Computed values

DFT-r2SCAN run on SrAu10Ge2 [Fmmm, No. 69] finished: strontium 4d density of states at the Fermi energy per eV per strontium atom = 0.24, gold 5d density of states at the Fermi energy per eV per gold atom = 0.090, germanium 4s density of states at the Fermi energy per eV per germanium atom = 0.16, germanium 4p density of states at the Fermi energy per eV per germanium atom = 0.40